We ran r2SCAN+U on Fe3Ti2O8 (Cmc21, No. 36) and found that its shear modulus is 62 GPa and its Young's modulus is 163 GPa.